First-principles data

One Kr atom in non-crystalline SiO₂ (TS geometry at one supercell's bottleneck, ringed by 8 Si and 8 O atoms and centred 2.05 Å from the nearest atom of the empty host, with a closest Kr–O contact of 2.69 Å) was studied in r²SCAN+rVV10 (remark: a learned potential made the glass), where its Bader atomic charge Q(Kr) equals 0.02 e, its largest atomic displacement u_max (glass atoms only) equals 0.71 angstrom and its deformation energy of the glass equals 0.91 eV.